Calculated properties

ordered Mg₀.₅Hg₀.₅Se₀.₇₅Te₀.₂₅ (P3m1, No. 156) by HSEsol => calculated energy gap 0.80 eV
Cu1 Se2 (P6₃/mmc, No. 194) by rev-vdW-DF2 => calculated energy gap 0.00 eV; vs lab value: Cu1 Se2 (phase not stated): band gap 0 eV (a metal, no gap)
MnCd3O4 (Pmmm) by HSE06 (remark: not the ground state; doubtful) => calculated energy gap 0.22 eV
Al2 F1 H5 (C2, No. 5) by GW (G₀W₀@PBEsol) => calculated energy gap 5.31 eV
In5 N6 Sc1 (P31m, No. 157) by evGW@r2SCAN => calculated energy gap 1.31 eV
Sn5Ge4Pb3 (Cm) by PBEsol => calculated energy gap 0.00 eV
Ag1 Cd1 Li1 O2 (C2/m, No. 12) by LDA => calculated energy gap 0.00 eV
Al4 Sr1 Y1 (I4̄m2, No. 119) by HISS => calculated energy gap 0.00 eV
Cs1 Rb1 S1 (P4/nmm, No. 129) by LDA => calculated energy gap 1.62 eV
Pd3 Ti1 Zn2 (P4/mmm, No. 123) by PBEsol => calculated energy gap 0.00 eV
Sc2LaAl9 (R-3m) by HSE12+SOC => calculated energy gap 0.00 eV
Br4 Cu2 Zn1 (P4̄2m, No. 111), at 1.5 GPa by PBEsol => calculated energy gap 1.16 eV
Al1 W1 (P4/nmm, No. 129), in the WSi lattice by sX-LDA => calculated energy gap 0.00 eV
Pt2 S4 Se2 Sn1 (P3m1, No. 156), uniaxial [11̄00] strain of +3%, laterally clamped by MVS => calculated energy gap 0.93 eV
Ca1 Ga2 N1 P3 Si1 (Cm, No. 8) by HSE06 => calculated energy gap 1.19 eV
ordered PtSe₀.₇₅S₀.₂₅ (I4̄2m, No. 121) by HSE06 => calculated energy gap 1.13 eV
2H-WSe₂ by GW (G₀W₀@PBE) => calculated energy gap 1.53 eV; vs lab value: band gap 1.2 eV (n-type)
Sr5MgS6 (C2/m), -1.2% uniaxial strain along [010] by HSE06 => calculated energy gap 3.48 eV
Hg1 Pb1 Se1 Te1 (P3m1, No. 156), in the CdHgSeTe lattice by HSE06 (remark: doubtful: a control may not isolate what it is meant to, or may not be quite as described) => calculated energy gap 0.41 eV
Al1 Pt2 Sb1 Ti2 (I4̄2d, No. 122) by HSE06 => calculated energy gap 1.46 eV
C3 Nb3 Ti1 (R3m, No. 160) by HSE06 => calculated energy gap 0.00 eV
Br1 Cl1 I1 Li3 (Cc, No. 9) by evGW@r2SCAN => calculated energy gap 7.59 eV
ordered K₁.₅Rb₀.₅GeAs₂ (Cm, No. 8) by DD-r2SCANH => calculated energy gap 1.99 eV
cubic perovskite KTaO₃, under +5.4% shear between [001] and [110] by HSE06 => calculated energy gap 3.38 eV; vs lab value: unstrained KTaO3 (perovskite, Pm-3m): band gap 3.5 eV